DFT results

Q: What does r2SCAN meta-GGA give for oxygen vacancy in amorphous In–Sn–Zn–O (In:Sn:Zn = 3:1:2) (Fermi level at the conduction band minimum (CBM), statistics over 22 possible electron trap sites) (remark: a learned potential made the glass; not checked against measurements)?
A: The fraction of sites where charge state +2 has the lowest formation energy is 100 %.